DFT results

RPBE on rescaled r²SCAN geometries run on aluminum (Al) (Fm-3m), iodine interstitial migration, at the energy minimum I displaces one Al atom and sits on its lattice site (remark: not checked against measurements; the small cell strains the interstitial, raising its energy; the small cell strains the saddle, raising its energy; a lower path may have been missed; reaching this path from the most stable site may cost more) finished: activation barrier for 3D migration neglecting zero-point vibrational energy = 0.85 eV, activation energy for three-dimensional migration including r2SCAN zero-point energy = 0.85 eV
r2SCAN meta-GGA run on AlMo3 (Pm-3n), helium interstitial migration (remark: not checked against measurements) finished: activation barrier for 3D migration neglecting zero-point vibrational energy = 0.22 eV, 3D migration energy barrier Em with zero-point correction = 0.20 eV
RPBE on rescaled r²SCAN geometries run on iridium (Ir) (Fm-3m), argon interstitial migration (remark: not checked against measurements; the small cell strains the interstitial, raising its energy; the small cell strains the saddle, raising its energy) finished: activation barrier for 3D migration neglecting zero-point vibrational energy = 0.83 eV, activation energy for three-dimensional migration including r2SCAN zero-point energy = 0.80 eV
RPBE on rescaled r²SCAN geometries run on platinum (Pt) (Fm-3m), iodine interstitial migration, path involves Pt kick-out, forming I_Pt (remark: not checked against measurements; run without spin, though r2SCAN would give the crystal moments; the small cell strains the interstitial, raising its energy; the small cell strains the saddle, raising its energy) finished: activation barrier for 3D migration neglecting zero-point vibrational energy = 0.51 eV, activation energy for three-dimensional migration including r2SCAN zero-point energy = 0.50 eV
r2SCAN meta-GGA run on Ti2CN (I41/amd), oxygen interstitial migration, at the energy minimum O displaces one N atom and sits on its lattice site (remark: not checked against measurements; the lowest interstitial has a host atom off its site, which may take a high barrier to reach; in the undisturbed crystal it would dissolve less, bind to vacancies much more strongly and perhaps move faster; reaching this path from the most stable site may cost more) finished: activation barrier for 3D migration neglecting zero-point vibrational energy = 1.79 eV, 3D migration energy barrier Em with zero-point correction = 1.80 eV
r2SCAN meta-GGA run on trinickel aluminide (Ni3Al) (Pm-3m), iodine interstitial migration, at the energy minimum I displaces one Al atom and sits on its lattice site (remark: not checked against measurements; run without spin, though r2SCAN would give the crystal moments; the lowest interstitial has a host atom off its site, which may take a high barrier to reach; in the undisturbed crystal it would dissolve less, bind to vacancies much more strongly and perhaps move faster; the small cell strains the interstitial, raising its energy; the small cell strains the saddle, raising its energy; reaching this path from the most stable site may cost more) finished: activation barrier for 3D migration neglecting zero-point vibrational energy = 1.34 eV, 3D migration energy barrier Em with zero-point correction = 1.33 eV
r²SCAN+rVV10 on rescaled r²SCAN geometries run on rhenium (Re) (P63/mmc), fluorine interstitial migration (remark: not checked against measurements; reaching this path from the most stable site may cost more) finished: activation barrier for 3D migration neglecting zero-point vibrational energy = 1.57 eV, activation energy for three-dimensional migration including r2SCAN zero-point energy = 1.54 eV